Computed values

Compound; Space group; System; Method; Remark; Result
gaseous TaCl2(OH); -; name: dichloro(hydroxo)tantalum; B2GP-PLYP-D3(BJ)//ωB97X-D3(BJ); not checked against measurements; vertical photodetachment energy of the anion in its rearranged form 1.42 eV
w-indium(III) nitride; -; C-on-In substitution, orientationally averaged, 1×10²⁰ cm⁻³ defects in the +1 charge state, C displaced from the lattice site on relaxation, without phonon–carrier scattering; PBEsol (partly with r²SCAN force constants) + T-matrix and Boltzmann transport; "the same calculation in r2SCAN missed its lab check on dopants that give free carriers; the defect's scattering is probably a little low; from a small supercell, whose images affect the defect strongly; the host's gap nearly or wholly closes in this functional"; "suppression of the phonon thermal conductivity at room temperature 78 %; additional thermal resistivity at room temperature 31 m K/kW"
Cl substituting for Si at the coincidence interface of B20 CoSi(001) with TiN(001); -; one solute atom per 0.77 nm², matched at 4:9 surface cells, rotated by 0°, TiN strained by -2.4% and -2.4%; DFT-PBEsol; "the same calculation in r2SCAN missed its lab check; an idealized interface, with no sites tried inside the TiN; the interface was relaxed in a higher electronic state"; solute-induced change in the work of separation per solute atom in the Rice-Wang model, solute on the CoSi side after fracture (negative = embrittling) -1.69 eV
TaN (tantalum mononitride); P-6m2; K-on-Ta substitution, rich limits from the elemental reference phases or the onset of spontaneous vacancy formation, neglecting secondary compound phases; PBEsol on r²SCAN geometries; "not checked against measurements; a structure wasn't relaxed in its final electronic state"; "solution energy of K under Ta-rich conditions, relative to bulk K 7.00 eV; solution energy of K under N-rich conditions, relative to bulk K 4.33 eV"
gas-phase dissociative ionization e⁻ + La(OH)(OEt)2 → La(OH)(OEt) + OEt⁺ (rearranged) + 2 e⁻; -; -; ωB97M-V//ωB97X-D3(BJ); not checked against measurements; 0 K thermochemical threshold energy 10.93 eV
SiO2 on Si0.75Ge0.25(110) strained to Si; -; Si dangling bond (backed by three Si, a centre of the Pb family) with B in place of the Si near the interface, 0.8 Å into the Si0.75Ge0.25 from interface 2; DFT-HSE06; one site in one model; "total spin moment in charge state 0 0.00 Bohr magnetons; shortest interatomic distance from the B atom to a bonded neighbour, Si, charge state 0 2.024 Å; Q(B) from IAO analysis, charge state 0 -0.54 e"
fcc Ir Σ9 (114)[1-10] symmetrical tilt grain boundary containing F; -; dopant on Ir site, 0.8 dopant atoms/nm²; r²SCAN + Landauer transport; "this method missed its lab check on pure metals' clean boundaries; a lower structure may exist; may not be converged"; "excess specific resistance relative to the clean boundary 0.003 fΩ m²; ASR (area-specific resistance) 0.553 fΩ m²; mean electron reflection probability 53.0 %; Landauer G/A 0.9596 ×10¹⁵ S/m²"
dissociation CH3CH(CH3)OH* → CH3CH(CH2)OH* + H* on the Mo(110) surface precovered with 1.1 toluene molecules per nm²; -; supercell area of 1.75 nm²; optB88-vdW//rev-vdW-DF2; "the same calculation in rev-vdW-DF2 missed its lab check on clean surfaces' barriers; any barrier to entering the layer is left out"; transition-state energy relative to the gas-phase reactant -0.16 eV
α-cristobalite SiO2(101) surface with 4.9 single silanols/nm²; -; etch step (*O)SiF2(CH3) + HCl(g) → *OH + SiClF2(CH3)(g) (HCl breaking the last Si-O back bond), cell area 1.63 nm²; HSE06-D3(BJ)//r²SCAN+rVV10; not checked against measurements; "reactant adsorption energy (negative if bound) -0.38 eV; ΔE (separated reactants → separated products) 0.52 eV; relative energy of the adsorbed product state (separated reactants = 0) 0.14 eV; desorption energy of the gas-phase product 0.38 eV"
SiO2 on the polar faces of GaN; -; "O atom (bonded to 1 Si at 1.60 Å and 1 Ga at 1.80 Å with an angle of 118°; 5.2 Å from the defect's centre; 1.1 Å into the amorphous SiO2 from the interface at the Ga face (0001) of GaN) at an O vacancy with added H (charge -1; 0.9 Å into the amorphous SiO2 from the interface at the Ga face (0001) of GaN) in a stack"; PBEsol ΔSCF on HSE06 geometries; "atoms' shifts narrowly missed their lab check; one small model of the interface; atoms move off their sites"; "O 1s CLS vs. the same atom with the defect absent -0.30 eV; initial-state component of the O 1s CLS vs. the same atom in the defect-free cell -0.32 eV; core-hole screening contribution to the O 1s shift with respect to the same atom in the absence of the defect 0.02 eV"
InGaZnO4 (R3m) with Re on 11.1% of the Zn sites (1.4×10²¹ cm⁻³); -; crystal with Ga and Zn in separate layers, periodic array of neutral dopants, at the undoped r2SCAN lattice, site symmetry 1, no spin-orbit coupling; TASK on r²SCAN geometries; "the same calculation in HSE06 missed its lab check; another form is close in energy, and other methods may prefer it"; "free-carrier optical mass for light polarised along c (rigid-band host, equal electron concentration) 0.557 mₑ; m*_opt ⊥ c (undoped host, rigid bands, same n) 0.444 mₑ"
non-crystalline In–Ga–Zn oxide with [In]:[Ga]:[Zn] = 1:4:1; -; O atom (neighbours Ga at 1.84 Å (which has 4 O), Ga at 1.87 Å (4 O), Ga at 2.04 Å (6 O)), pristine structure from quench run 3, 1 eV line broadening, absolute energy scale set by the measured peak of ZnO; r²SCAN with a full core hole; "not checked against measurements; a learned potential made the glass"; "O K-edge XAS peak cross-section (1st of 2 peaks) 1.38 Mb; σ_peak (O K-edge, 2nd of 2 peaks) 0.80 Mb"
MgO; Fm-3m; Li on Mg's site next to a vacancy of Mg, charge -1, spin 1, about C2v symmetry, nucleus: Li with 6 O at 2.08 to 2.24 Å, part of the defect, 2.22 Å from the atom with the most spin; DD-PBE0 on HSE06 geometries; -; "isotropic HFCC of ⁷Li -1.32 MHz; anisotropic ⁷Li hyperfine constant b (A∥ = a + 2b) -1.15 MHz; C_Q(⁷Li) 0.04 MHz; spin-up minus spin-down electron count in the atom's Voronoi cell -0.006 electrons"
Ni2Si (dinickel silicide); Pnma; Br interstitial, Br on the Si site with the host atom pushed off it, p(HBr) = p(H2) = 1 bar, assuming no compound formation; r²SCAN+rVV10 on rescaled r²SCAN geometries; "not checked against measurements; the whole cell distorts with the interstitial, so it may depend much on the cell's size; the small cell strains the interstitial, raising its energy"; "log₁₀ c_eq (dissolved Br atoms per host atom, T = 100 °C) -114.0; log₁₀ c_eq (dissolved Br atoms per host atom, T = 400 °C) -65.4; log₁₀ c_eq (dissolved Br atoms per host atom, T = 800 °C) -42.8"
F_O defect in a-In-Ga-O (In/Ga = 1/1); -; O site with Ga, In, Ga neighbours at 1.82, 2.03, 2.11 Å in the undoped host; DFT-r2SCAN; "a learned potential made the glass; not checked against measurements; one site in one model"; Fermi level, counted upwards from the conduction band minimum, at which the ion takes two electrons and parts into a neutral O vacancy and a distant ion (charge +1) 0.54 eV
non-crystalline In–Ga–Zn oxide with [In]:[Ga]:[Zn] = 2:1:2; -; "O atom (bonded to 2 Ga and 1 Zn; 2.86 Å from the defect) at an O vacancy with one H 3.2 Å away (charge -1; as H on metal; the missing O was bonded to 1 In, 1 Ga and 2 Zn; the metals nearest to the vacant site are Ga at 1.5 Å, In at 1.9 Å, Zn at 2.2 Å, In at 3.0 Å and In at 3.6 Å)"; DFT-r2SCAN; "such values missed their lab check; a learned potential made the glass; metals trap two of the electrons, and in HSE06 such forms are almost never as stable as charge +1"; "¹⁷O quadrupole coupling constant (C_Q) 5.35 MHz; asymmetry parameter of the nuclear quadrupole interaction 0.36"
InGaZnO4 (amorphous, quench rate = 270 K/ps); -; "O atom (neighbours Zn at 1.98 Å (which has 4 O), Zn at 2.11 Å (3 O), In at 2.13 Å (6 O), In at 2.16 Å (5 O); 2.82 Å from the defect) at an O vacancy (charge 0; the missing O was bonded to 2 In and 1 Zn; nearest metals Zn at 1.7 Å, In at 1.8 Å, In at 2.3 Å, Ga at 3.2 Å and Ga at 3.2 Å), spectrum broadened by 1 eV, photon energies calibrated using the experimental ZnO peak"; LAK with a full core hole on r²SCAN geometries; "such values missed their lab check; a learned potential made the glass"; "O K-edge absorption threshold (taken at a cross-section of 0.25 Mb) 531.59 eV; O K-edge XAS centroid (528–548 eV) 538.22 eV; O K-edge XANES peak energy (peak 1 of 2) 533.7 eV; O K-edge photoabsorption peak location (no. 2 of 2) 537.7 eV"
Sc-doped monoclinic ZrO2 (P21/c) with Sc on 12.5% of cation sites and charge-compensating vacancies on 3.12% of O sites; -; epitaxially strained to the (001) plane of the polar phase at +2% biaxial strain, in its own lowest-energy orientation, single Zr28Sc4O62 SQS; DFT-PBEsol; not checked against measurements; "shortest pseudocubic lattice parameter 5.154 Å; median of the three pseudocubic lattice parameters 5.154 Å; longest pseudocubic lattice parameter 5.323 Å"
gaseous NbF4(OiPr); -; name: tetrafluoro(isopropoxo)niobium; ωB97X-D3(BJ); -; "net atomic charge of niobium in the Hirshfeld scheme 1.08 e; Hirshfeld q_min(F) -0.28 e; Hirshfeld charge of the most positive fluorine atom -0.26 e; total Hirshfeld charge of the OCH(CH₃)₂ fragment -0.01 e"
non-crystalline In–Ga–Zn oxide with [In]:[Ga]:[Zn] = 1:3:6; -; "Ga atom (bonded to 4 O; to 5 O without the defect; 2.27 Å from the defect) at an O vacancy (charge +2; the missing O was bonded to 1 Ga and 3 Zn; nearest metals Zn at 2.2 Å, Ga at 2.3 Å, Zn at 2.5 Å, Zn at 2.6 Å and Ga at 3.1 Å)"; DFT-r2SCAN; "such values missed their lab check; a learned potential made the glass; includes a lasting rearrangement of the glass"; "NQCC C_Q for Ga-71 17.0 MHz; asymmetry parameter of the nuclear quadrupole interaction 0.60"
amorphous In-Ga oxide (In:Ga = 1:2); -; "Ga atom (bonded to 5 O; 3.25 Å from the defect) at an O vacancy holding two H (charge 0; as two H on metals; the missing O was bonded to 3 Ga; nearest metals Ga at 1.9 Å, Ga at 2.3 Å, Ga at 2.7 Å, Ga at 3.0 Å and Ga at 3.3 Å)"; HSE06 on r²SCAN geometries; "such values missed their lab check; a learned potential made the glass; includes a lasting rearrangement of the glass"; NQCC C_Q for Ga-71 11.7 MHz
rearranged form of amorphous Al2O3 with OH, then modified (added HCl: 0.9 per nm²); -; recoil ejection of Cl from the surface, kick along the outward normal to the Cl atom, which has 1 Cl-Al bond to the surface and lies 0.34 Å below the highest atom, 1.11 nm² cell at 0 K; r²SCAN molecular dynamics; "not checked against measurements; it probably comes clear as an ion, and the cost of making it neutral is counted; a learned potential made the glass"; "recoil ejection threshold 6.22 eV; recoil threshold energy normalised by the frozen-atom removal energy 1.13"
ZnO, layered hexagonal, buckling suppressed by constraint, cation-site dopants Na (4.17%) and Y (4.17%); -; unstressed, disorder represented by a single Zn44Na2Y2O48 quasirandom cell; DFT-r2SCAN; not checked against measurements; "a-axis length 3.454 Å; c-axis lattice constant 4.498 Å"
HfZrO4; Pc; Al on Zr's site next to Y on Zr's site, polar orthorhombic phase, Hf and Zr in alternate (001) planes, charge -1, spin 1/2, about C1 symmetry, nucleus: O with 1 Al at 1.91 Å, 1 Hf at 2.30 Å and 1 Y at 2.58 Å, with the most spin; DFT-HSE06; this charge is never the stable one; "smallest-magnitude principal value of the ¹⁷O hyperfine tensor 61.9 MHz; ¹⁷O A-tensor eigenvalue of intermediate magnitude 62.0 MHz; oxygen-17 hyperfine interaction tensor eigenvalue farthest from zero -277 MHz; core-polarization contribution to the ¹⁷O isotropic hyperfine coupling constant 96.8 MHz"
HI(a) → H(a) + I(a) on the Ru(0001) surface predosed with oxygen to a coverage of 11.8 atoms/nm²; -; supercell area of 1.02 nm²; harmonic transition-state theory on r²SCAN+rVV10//rev-vdW-DF2; "the same calculation in rev-vdW-DF2 missed its lab check on clean surfaces' barriers; the saddle is mainly another motion than the bond's breaking"; "decadic logarithm of the forward rate coefficient in s⁻¹ at 200 °C 11.0; decadic logarithm of the forward rate coefficient in s⁻¹ at 300 °C 11.4; decadic logarithm of the forward rate coefficient in s⁻¹ at 400 °C 11.7; common logarithm of the rate constant of the back reaction in s⁻¹ per site, at 300 °C and unit coverages 3.5"
clean CoSi2(111) surface with Si–Co–Si trilayer termination; -; Co atom (bonded to 4 C and Co, and to Si of the surface) of intact adsorbed Co2(CO)8, adsorption density 0.91 nm⁻²; r²SCAN ΔSCF on r²SCAN+rVV10 geometries; "not checked against measurements; at best metastable, as a reacted form is lower; less sure for a transition metal in a compound"; "vacuum-referenced Co 2p3/2 binding-energy shift (work function of the adsorbate-free surface added) vs. gas-phase Co2(CO)8 (Co bonded to 5 C and Co) -1.60 eV; ΔBE_initial(Co 2p3/2) vs Co bonded to 5 C and Co in gas-phase Co2(CO)8 (adsorbate-free surface WF added) 0.58 eV; screening contribution to the Co 2p3/2 binding energy shift with respect to Co bound to 5 C and Co in gaseous Co2(CO)8 (adsorbate-free surface work function added) -2.18 eV"
wurtzite ZnO co-doped with Na (8.33% of cation sites) and Sc (8.33% of cation sites); -; fully relaxed, single Zn40Na4Sc4O48 SQS, single domain; DFT-PBEsol; not checked against measurements; "piezoelectric stress coefficient e33 1.33 C m⁻²; piezoelectric stress coefficient e31 -0.59 C m⁻²; piezoelectric stress coefficient e15 -0.43 C m⁻²; piezoelectric modulus e31,f of a laterally clamped film -1.38 C m⁻²"
thermal ALD of ZrAl3 on Al-terminated D023-ZrAl3(110) from Zr(N(CH3)2)3Cp, then AlI3, then H2; -; doses: 10 Pa for 2 s then 100 Pa for 10 s then 100 Pa for 10 s, with 5 s purges; a mean-field microkinetic model on r²SCAN+rVV10//rev-vdW-DF2 (worse than guessing on published processes); "this model missed its lab check; the model has no sink for the precursor's carbon, so any that stays limits growth; saturation is unsure, as dense layers rebuild the surface; no growth of ZrAl3, with solid AlN favoured; that may be false, as this functional puts deposition too far uphill"; "net areal density of Al atoms added per cycle at 300 °C -0.022 atoms/nm²; net areal density of Zr atoms added per cycle at 300 °C 0.00 atoms/nm²"
non-crystalline In–Ga–Zn oxide with [In]:[Ga]:[Zn] = 3:2:1; -; "O atom (of a hydroxyl; neighbours Zn at 2.01 Å (which has 5 O), Zn at 2.09 Å (6 O), Zn at 2.40 Å (6 O); H at 0.965 Å; 0.97 Å from the defect) at interstitial H (charge -1; as a hydroxyl; nearest metals Zn at 2.4 Å, Zn at 2.6 Å, Ga at 2.7 Å, In at 2.7 Å and In at 3.0 Å)"; HSE06 ΔSCF on r²SCAN geometries; "a learned potential made the glass; metals trap two of the electrons, and in HSE06 such forms are almost never as stable as charge +1; includes a lasting rearrangement of the glass; without the cell's charged background, about 0.2 eV higher per unit of positive charge"; O 1s BE shift vs. mean O BE of the defect-free film 0.58 eV
InSb (F-43m) with Te on 1.56% of the Sb sites (2.3×10²⁰ cm⁻³); -; periodic array of neutral dopants, at the undoped r2SCAN+rVV10 lattice, no spin-orbit coupling; LAK on r²SCAN geometries; "not checked against measurements; the sampled k-points may miss some valleys"; Fermi energy measured from the bottom of the conduction band 0.766 eV
InP (indium(III) phosphide); F-43m; P vacancy at the In core of the 90° Shockley partial, Burgers vector 1/6⟨112⟩, line along ⟨110⟩, glide plane (111), core structure: glide set, with the double-period reconstruction, one defect per 16.7 Å of line; DFT-r2SCAN; this method missed its lab check in Si; E_b to the dislocation (q = 0, E_b > 0 attractive) 1.36 eV
AlH2_ads → AlH_ads + H_ads on aluminum-terminated Ni2Al3(10-11); -; -; RPBE//rev-vdW-DF2; this method puts whole depositions too far uphill; ΔE of reaction with adsorbates at infinite separation -0.28 eV